Simulation summary

AuCu3-type ScIn3 (Pm-3m), (111) surface, 7.7 Å film
functional: DFT-LDA
work function: 4.28 eV

ordered Rb₀.₅Li₀.₅F(001) slab (C2/c, #15), 11.6 Å thick layer
functional: DFT (PBEsol)
CBM depth below vacuum: 0.81 eV

NiRu₃GeSi (Pmn2₁, #31)
functional: DFT (PBEsol)
volume: 12.7 Å³/atom

Cu2Sb-type MnAlGe (P4/nmm), (100) surface, 7.7 Å film
functional: DFT-LDA
magnetic moment per atom: 0.84 Bohr magnetons per atom

Ag₂CuSb (Pmn2₁, #31)
functional: PBE+D4
mean density of states in a window of roughly ±0.2 eV centred on EF: 0.236 states/eV per atom

B₄P₃N (P4̄3m, #215), Se replacing P, site fraction 1/12
functional: DFT (PBE)
unit-cell parameter a: 4.360 Å
doped-site bond distance d_avg, averaged over the 4 nearest neighbours: 2.070 Å
ΔV_atom/V_atom: 1.519 %

In2GaAs3 (I-4m2), neutral As-on-Ga antisite, 30-atom cell, from the pure elements
functional: PBE+D3(BJ)
remark: doubtful: it includes the strain energy of another functional's geometry
E_f: 1.81 eV

ordered Ga₀.₂Al₀.₈P(100) slab (I4̄, #82), 13.1 Å thick layer
functional: DFT (PBEsol)
VBM depth below vacuum: 5.52 eV